{"compound": "Cd₂MgZnTe₄", "space_group": "Ama2, #40", "method": "PET-OMat-S (machine-learned potential)", "VRH shear modulus G [GPa]": 14.47, "Hill Young's modulus EH [GPa]": 38.25, "highest Γ-point phonon frequency of the simulation cell [1/cm]": 247.6, "total energy with respect to the I4̄-ordered phase [meV atom⁻¹]": 7.124, "polycrystalline Poisson's ratio ν (Hill average)": 0.322, "vL (polycrystal) [km/s]": 3.312}
{"compound": "Cd₄Pb₂SeS₅", "space_group": "P3m1, #156", "method": "DFT-PBEsol", "formation enthalpy [eV/atom]": -0.51}
{"compound": "Au₄HfS₄", "space_group": "I4̄2m, #121", "method": "DFT-PBEsol", "cell volume per atom [A^3/atom]": 22.0}
{"compound": "AlSc4N5", "space_group": "I4/m", "method": "DFT-PBEsol", "remark": "doubtful", "lowest zone-center optical phonon frequency (negative if imaginary) [1/cm]": 103.6}
{"compound": "ordered Ge₀.₇₅Si₀.₂₅", "space_group": "R3m, #160", "system": "+2.4% shear strain between [0001] and [11-20]", "method": "GFN1-xTB (tight binding)", "ΔE vs. the undeformed cell [meV atom⁻¹]": 1.413, "shear stress τ [GPa]": 0.794}
{"compound": "AgLiO", "space_group": "P4/mmm, #123", "system": "at 2.5 GPa", "method": "revPBE+D3(BJ)", "lowest zone-center optical phonon frequency (negative if imaginary) [1/cm]": 89.89}
{"compound": "La₃NbO₇", "space_group": "Cmcm, #63", "system": "+2% biaxial strain in the (001) plane", "method": "DFT-PBE", "maximum first-shell La–neighbour separation r_max [Å]": 2.844, "perpendicular strain ε⊥ along the (001) normal [%]": -1.183}
{"compound": "WMoTe4", "system": "sheet, -0.8% biaxial strain in its plane", "method": "hybrid DFT (HSE06)", "computed minimum vertical band gap [eV]": 1.613}
{"compound": "rutile titanium dioxide", "space_group": "P4₂/mnm, #136", "method": "DFT-PBE", "remark": "without LO-TO splitting", "highest-frequency Γ mode without LO–TO splitting [1/cm]": 769, "measured": "highest zone-centre phonon = 826 cm⁻¹ (rutile, single crystal, B2g mode)"}
{"compound": "Sn3S4Se2", "space_group": "Cm", "system": "-1.5% biaxial strain in the (001) plane", "method": "PBE+D3(BJ)", "direction-averaged hole mass mh (harmonic mean) [m_e]": 0.718, "ΔE vs. the undeformed cell [meV atom⁻¹]": 4.737, "average in-plane stress (tensile positive) [GPa]": -2.161}
{"compound": "LaYTa₂O₈", "space_group": "C2, #5", "method": "RPBE", "direction-averaged hole mass mh (harmonic mean) [m_e]": 2.101}
{"compound": "GeBiSb₃Te₇", "space_group": "P3m1, #156", "system": "+0.5% biaxial strain in the (0001) plane", "method": "rev-vdW-DF2", "ΔE vs. the undeformed cell [meV atom⁻¹]": 0.331, "average in-plane stress (tensile positive) [GPa]": 0.342}
{"compound": "SrTaO₃", "space_group": "Pm3̄m, #221", "system": "on the lattice of BaTaO3", "method": "DFT-PBEsol", "bulk modulus B0 [GPa]": 163}
{"compound": "AlPO4", "space_group": "P63mc", "system": "-1.2% biaxial strain in the (0001) plane", "method": "PET-OMAD-S (machine-learned potential)", "ΔE vs. the undeformed cell [meV atom⁻¹]": 3.205, "average in-plane stress (tensile positive) [GPa]": -2.403}
{"compound": "BiTeF", "space_group": "P6₃mc, #186", "method": "PET-MAD-S 1.6+D3(BJ) (machine-learned potential)", "lowest zone-center optical phonon frequency (negative if imaginary) [1/cm]": 12.32}
{"compound": "Ba₃Ti₂SnO₉", "space_group": "Cmmm, #65", "system": "-1% biaxial strain in the (001) plane", "method": "DFT-PBE", "cell parameter a [Å]": 5.712, "lattice constant b [Å]": 17.14, "cell parameter along the c axis [Å]": 4.126, "ρ_calc [g/cm3]": 6.335, "mean nearest-neighbour distance [Å]": 2.164, "shortest bond length from O to its first coordination sphere [Å]": 1.967}
{"compound": "ZrSnS₂Se₂", "space_group": "P3m1, #156", "method": "GW (G0W0 from PBE)", "computed minimum vertical band gap [eV]": 1.913}
{"compound": "MgZn₅O₆", "space_group": "P3̄m1, #164", "method": "PBEsol0", "computed minimum vertical band gap [eV]": 3.472}
{"compound": "orthorhombic OsB2", "space_group": "Pmmn", "system": "at 12 GPa", "method": "WC", "D(E) averaged from about 0.2 eV below to about 0.2 eV above EF [states/eV per atom]": 0.206}
{"compound": "ordered Hf₀.₅Zr₀.₅N", "space_group": "P6̄m2, #187", "system": "+2.25% biaxial strain in the (10-10) plane, other dimensions held", "method": "DFT (r2SCAN)", "D(E) averaged from about 0.2 eV below to about 0.2 eV above EF [states/eV per atom]": 0.270}
{"compound": "IrRh2Sn", "space_group": "I4/mmm", "system": "+2.4% uniaxial strain along [001]", "method": "MACE-MPA-0 (machine-learned potential)", "cell volume per atom [A^3/atom]": 15.4}
{"compound": "Pt₃NiCu₈", "space_group": "Pmmm, #47", "system": "-0.75% uniaxial strain along [100]", "method": "EAM (force field)", "ΔE vs. the undeformed cell [meV atom⁻¹]": 0.158, "applied uniaxial stress (σ > 0 for tension) [GPa]": -0.574}
{"compound": "Hf₄NbN₅", "space_group": "R3̄m, #166", "method": "rev-vdW-DF2", "D(E) averaged from about 0.2 eV below to about 0.2 eV above EF [states/eV per atom]": 0.302}
{"compound": "TaW₃Si₈", "space_group": "Pmmm, #47", "system": "+3% biaxial strain in the (001) plane", "method": "DFT-PBE", "maximum first-shell W–neighbour separation r_max [Å]": 2.696, "perpendicular strain ε⊥ along the (001) normal [%]": -1.013}
{"compound": "MgHgS2", "space_group": "R3m", "system": "-1.5% biaxial strain in the (0001) plane", "method": "DFT (r2SCAN)", "cell volume per atom [A^3/atom]": 23.9}
{"compound": "AuCu₃Sn₄", "space_group": "P2/m, #10", "system": "+3% uniaxial strain along [100], other dimensions held", "method": "vdW-DF-cx", "remark": "doubtful: the k-mesh, or the interpolation on it, may be too coarse", "D(E) averaged from about 0.2 eV below to about 0.2 eV above EF [states/eV per atom]": 0.346}
{"compound": "Cd₂Zn₂S₃Se", "space_group": "P3m1, #156", "method": "DFT-PBE", "direction-averaged hole mass mh (harmonic mean) [m_e]": 0.362}
{"compound": "Ti₂WNiSi₄", "space_group": "Pm, #6", "system": "-3% biaxial strain in the (100) plane", "method": "DFT-PBEsol", "D(E) averaged from about 0.2 eV below to about 0.2 eV above EF [states/eV per atom]": 0.438, "ΔE vs. the undeformed cell [meV atom⁻¹]": 14.89, "average in-plane stress (tensile positive) [GPa]": -6.424}
{"compound": "Zr₃NbN₄", "space_group": "P6̄m2, #187", "method": "PET-OMAD-S (machine-learned potential)", "formation enthalpy [eV/atom]": -1.79}
{"compound": "Ti₄Cr₄CN₇", "space_group": "Amm2, #38", "method": "DFT-PBEsol", "ρ_calc [g/cm3]": 5.879, "mean nearest-neighbour distance [Å]": 2.041, "cell parameter a [Å]": 4.166, "lattice constant b [Å]": 8.314, "cell parameter along the c axis [Å]": 8.309, "mean bond length between the Cr site and its 6 nearest neighbours [Å]": 2.070}
{"compound": "wurtzite manganese mononitride", "method": "DFT-PBEsol", "cell volume per atom [A^3/atom]": 9.5}
{"compound": "ordered Si₀.₅Ge₀.₅", "space_group": "R3m, #160", "method": "DFT (r2SCAN)", "computed band gap [eV]": 0.71, "measured": "Si0.5Ge0.5 (alloy, amorphous): optical gap = 1.43 eV (film, hydrogenated a-Si,Ge:H, about 50 at.% Ge, magnetron sputtered, Tauc plot)"}